Calculated properties

| crystal | case | functional | remark | relaxation energy (charge 0, from the geometry of charge -1) [eV] | Huang Rhys factor (charge 0, from the geometry of charge -1) | effective phonon energy (charge 0, along the 0/-1 configuration coordinate) [meV] | relaxation energy (charge -1, from the geometry of charge 0) [eV] | Huang Rhys factor (charge -1, from the geometry of charge 0) | effective phonon energy (charge -1, along the 0/-1 configuration coordinate) [meV] |
|---|---|---|---|---|---|---|---|---|---|
| 4H-carborundum | N in an interstitial position (N_i), μ_tot(q = 0) = 1 μB, μ_tot(q = -1) = 0 μB, q = 0 in a metastable atomic configuration | DD-r2SCAN | such values missed their lab check | 1.20 | 26 | 44 | 1.43 | 23 | 59 |